{"formula": "(011) TiP2 surface", "sg": "Pnma", "xc": "r2SCAN", "specific surface energy [J/m²]": 1.2}
{"formula": "(010) SnAlTaTi5O surface", "sg": "Pmn21", "xc": "PBEsol", "specific surface energy [J/m²]": 2.0}
{"formula": "L12 Pb3La", "xc": "r2SCAN", "calculated density [g/cm³]": 10.43, "energy above the convex hull of competing phases [meV/atom]": -18, "crystal binding energy relative to isolated atoms [eV per atom]": 3.65, "density of states at the Fermi level [per eV per atom]": 0.74}
{"formula": "(0001) Ta11Li9N16 surface", "sg": "R-3m", "case": "slab: large", "xc": "r2SCAN", "Ead of H using r²SCAN [eV]": 0.12}
{"formula": "Mg2Sc2La3SrGe4H3", "sg": "P4/nmm", "xc": "r2SCAN", "shear modulus [GPa]": 46, "E [GPa]": 111}
{"formula": "CaAl2Si2-type BaMg2As2", "sg": "P-3m1", "xc": "r2SCAN", "E_form [eV per atom]": -1.2}
{"formula": "Bi2InNi8Nb2", "sg": "I4/mmm", "xc": "r2SCAN", "computed energy gap [eV]": 0.0}
{"formula": "ordered Ba0.25Ca0.75TeO4", "sg": "P2", "xc": "r2SCAN", "energy above the convex hull of competing phases [meV/atom]": 24}
{"formula": "VLi3Se4", "sg": "P-43m", "xc": "HSE06", "computed energy gap [eV]": 2.5}
{"formula": "HfCa4GeO8", "sg": "P21/m", "xc": "r2SCAN", "V/N [Å^3/atom]": 13}
{"formula": "ordered Mg0.8Zn0.2O", "sg": "C2/m", "case": "F interstitial", "xc": "r2SCAN, against HSE06's band edges", "donor energy level below the bottom of the conduction band [eV]": 2.72, "acceptor ionization energy ΔEA from the valence band edge [eV]": 2.68, "deepest defect level measured from the nearest band edge [eV]": 2.68}
{"formula": "(110) RuGe surface", "sg": "Pm-3m", "xc": "r2SCAN", "WF [eV]": 4.8}
{"formula": "L21 AlCuAu2", "xc": "r2SCAN", "E_form [eV per atom]": -0.3}
{"formula": "(111) Fe3Se4 surface", "sg": "Fd-3m", "case": "sites: 2", "xc": "RPA, on RPBE's structures", "ΔE_H* (RPA) [eV]": 0.11}
{"formula": "(112) OsSc2 surface", "sg": "Pnma", "xc": "r2SCAN", "specific surface energy [J/m²]": 1.4}
{"formula": "Re2B3", "sg": "P-6m2", "xc": "r2SCAN", "compression modulus [GPa]": 359}
{"formula": "GaPtMgLi", "sg": "P-3m1", "xc": "r2SCAN+rVV10", "shear modulus [GPa]": 32, "E [GPa]": 84}
{"formula": "Bi7Pa3Y4", "sg": "C2/m", "xc": "r2SCAN", "total magnetic moment per atom [μ_B/atom]": 0.0}
{"formula": "HfMnO3", "sg": "R3c", "xc": "r2SCAN+U", "V/N [Å^3/atom]": 12}
{"formula": "LuBa2H3O2", "sg": "Cccm", "xc": "r2SCAN+U, at the ground state's structure", "estimated energy separation from the Ce³⁺ 5d state to the conduction band minimum [eV]": 0.74}
{"formula": "InLi6N3", "sg": "Pnma", "xc": "r2SCAN", "E_form [eV per atom]": -0.4}
{"formula": "Er8Os5Cu3", "sg": "Pmm2", "xc": "r2SCAN", "E_form [eV per atom]": -0.3}
{"formula": "Ga3Co4Sc9", "sg": "P4/mmm", "case": "neutral Sc vacancy", "xc": "r2SCAN", "net moment change per monovacancy (ΔM_vac) [μB]": 2.17}
{"formula": "alpha-VO5S", "xc": "r2SCAN+U+rVV10", "shear modulus [GPa]": 57, "E [GPa]": 131}
{"formula": "NiHf3S6", "sg": "P31m", "xc": "r2SCAN", "total magnetic moment per atom [μ_B/atom]": 0.0}
{"formula": "GaCuLa2O6", "sg": "R-3", "xc": "r2SCAN", "compression modulus [GPa]": 178}
{"formula": "(111) Mo4TaTi surface", "sg": "P4/mmm", "xc": "r2SCAN", "WF [eV]": 4.1}
{"formula": "(102) SnGaScSrBaO3 surface", "sg": "P4/nmm", "xc": "r2SCAN", "specific surface energy [J/m²]": 0.6}
{"formula": "(10-11) HfThN2 surface", "sg": "R-3m", "xc": "r2SCAN", "specific surface energy [J/m²]": 1.9}
{"formula": "LiNb2O4H", "sg": "R-3m", "xc": "r2SCAN", "compression modulus [GPa]": 186}
{"formula": "Sc3LaGe2", "sg": "P4/nmm", "xc": "r2SCAN", "calculated density [g/cm³]": 4.95, "energy above the convex hull of competing phases [meV/atom]": 49, "crystal binding energy relative to isolated atoms [eV per atom]": 4.74, "density of states at the Fermi level [per eV per atom]": 0.54}
{"formula": "Ga24AuB7N32", "sg": "P1", "xc": "HSE06", "V/N [Å^3/atom]": 11}